First-principles data

When PdZnAl3 (Cmce) is calculated with r2SCAN meta-GGA, the absorption of a small sphere in water (400 to 700 nm) is 7.5 μm²/μm³ and the absorption of a small sphere in water (700 to 1350 nm) is 3.3 μm²/μm³. When Ni4DyB (P6/mmm) is calculated with r2SCAN meta-GGA, the absorption of a small sphere in water (400 to 700 nm) is 16 μm²/μm³ and the absorption of a small sphere in water (700 to 1350 nm) is 4.4 μm²/μm³. When Zr6Pd7Al16 (Fm-3m) is calculated with r2SCAN meta-GGA, the absorption of a small sphere in water (400 to 700 nm) is 13 μm²/μm³ and the absorption of a small sphere in water (700 to 1350 nm) is 4.4 μm²/μm³. When Ru2CoHfC (P4/mmm) is calculated with r2SCAN meta-GGA, the absorption of a small sphere in water (400 to 700 nm) is 6.7 μm²/μm³ and the absorption of a small sphere in water (700 to 1350 nm) is 3.0 μm²/μm³. We ran r2SCAN meta-GGA on CaPdSn3 (I4mm) and found that its absorption of a small sphere in water (400 to 700 nm) is 12 μm²/μm³ and its absorption of a small sphere in water (700 to 1350 nm) is 5.0 μm²/μm³. We ran r2SCAN meta-GGA on Rh5Zr3Si2 (P4/mbm) and found that its absorption of a small sphere in water (400 to 700 nm) is 11 μm²/μm³ and its absorption of a small sphere in water (700 to 1350 nm) is 5.7 μm²/μm³. We ran r2SCAN meta-GGA on PaGe3 (Pm-3m) and found that its absorption of a small sphere in water (400 to 700 nm) is 11 μm²/μm³ and its absorption of a small sphere in water (700 to 1350 nm) is 5.1 μm²/μm³. When Al7CdBa2 (P-4m2) is calculated with r2SCAN meta-GGA, the absorption of a small sphere in water (400 to 700 nm) is 10 μm²/μm³ and the absorption of a small sphere in water (700 to 1350 nm) is 4.9 μm²/μm³. We ran r2SCAN meta-GGA on VNi15Si4 (P4/mmm) and found that its absorption of a small sphere in water (400 to 700 nm) is 14 μm²/μm³ and its absorption of a small sphere in water (700 to 1350 nm) is 2.4 μm²/μm³. When AuAgMgSr (R3m) is calculated with r2SCAN meta-GGA, the absorption of a small sphere in water (400 to 700 nm) is 37 μm²/μm³ and the absorption of a small sphere in water (700 to 1350 nm) is 5.6 μm²/μm³. We ran r2SCAN meta-GGA on Al2ZnV (P4/mmm) and found that its absorption of a small sphere in water (400 to 700 nm) is 12 μm²/μm³ and its absorption of a small sphere in water (700 to 1350 nm) is 5.2 μm²/μm³. We ran r2SCAN meta-GGA on Ba3Sb2O7 (I4/mmm) and found that its absorption of a small sphere in water (400 to 700 nm) is 1.1 μm²/μm³ and its absorption of a small sphere in water (700 to 1350 nm) is 33 μm²/μm³. We ran r2SCAN meta-GGA on Al3ZnAu4Y2 (P-4m2) and found that its absorption of a small sphere in water (400 to 700 nm) is 25 μm²/μm³ and its absorption of a small sphere in water (700 to 1350 nm) is 4.8 μm²/μm³. When ZnPt6Pd2 (P4_2/mnm) is calculated with r2SCAN meta-GGA, the absorption of a small sphere in water (400 to 700 nm) is 14 μm²/μm³ and the absorption of a small sphere in water (700 to 1350 nm) is 2.4 μm²/μm³. When Pd14SnSb (P4/mmm) is calculated with r2SCAN meta-GGA, the absorption of a small sphere in water (400 to 700 nm) is 17 μm²/μm³ and the absorption of a small sphere in water (700 to 1350 nm) is 4.3 μm²/μm³. When Ag2PtCa5 (Pbam) is calculated with r2SCAN meta-GGA, the absorption of a small sphere in water (400 to 700 nm) is 47 μm²/μm³ and the absorption of a small sphere in water (700 to 1350 nm) is 5.5 μm²/μm³. We ran r2SCAN meta-GGA on GaRuMnW (F-43m) and found that its absorption of a small sphere in water (400 to 700 nm) is 4.9 μm²/μm³ and its absorption of a small sphere in water (700 to 1350 nm) is 0.96 μm²/μm³. When AlIrCaSr (R3m) is calculated with r²SCAN+rVV10, the absorption of a small sphere in water (400 to 700 nm) is 24 μm²/μm³ and the absorption of a small sphere in water (700 to 1350 nm) is 14 μm²/μm³. When GaSr (Pnma) is calculated with r2SCAN meta-GGA, the absorption of a small sphere in water (400 to 700 nm) is 25 μm²/μm³ and the absorption of a small sphere in water (700 to 1350 nm) is 7.8 μm²/μm³. We ran r2SCAN meta-GGA on RuNiNb (Amm2) and found that its absorption of a small sphere in water (400 to 700 nm) is 7.6 μm²/μm³ and its absorption of a small sphere in water (700 to 1350 nm) is 2.6 μm²/μm³. We ran r²SCAN+rVV10 on SnZrNiS3 (Cmcm) and found that its absorption of a small sphere in water (400 to 700 nm) is 12 μm²/μm³ and its absorption of a small sphere in water (700 to 1350 nm) is 1.5 μm²/μm³. We ran r2SCAN meta-GGA on Sc5Al2Sn (I4/mcm) and found that its absorption of a small sphere in water (400 to 700 nm) is 21 μm²/μm³ and its absorption of a small sphere in water (700 to 1350 nm) is 6.2 μm²/μm³. When Al2Au5La (Immm) is calculated with r2SCAN meta-GGA, the absorption of a small sphere in water (400 to 700 nm) is 24 μm²/μm³ and the absorption of a small sphere in water (700 to 1350 nm) is 3.7 μm²/μm³. We ran r2SCAN meta-GGA on Nb4SiSb2 (I4/mcm) and found that its absorption of a small sphere in water (400 to 700 nm) is 12 μm²/μm³ and its absorption of a small sphere in water (700 to 1350 nm) is 4.3 μm²/μm³.